Calculations on α-GeTe in R3m with DFT-r2SCAN yield a total energy with respect to the NaCl-type structure of -33.66 meV/atom.
With DFT (LDA), we obtain for Ag$_2$CuSn in P2$_1$/m (+1.2% (001) biaxial strain) (remark: doubtful: the k-mesh, or the interpolation on it, may be too coarse) a DOS near E$_F$ (about ±0.2 eV) of 0.265 states/eV per atom.